hexagonal lanthanum(III) oxide, N_O-Ge_La complex, charge 0, at a 4-fold site of O, C1 but nearly Cs symmetry / RPBE at r2SCAN's lattice / d(N–Ge) at the defect: 1.806 Å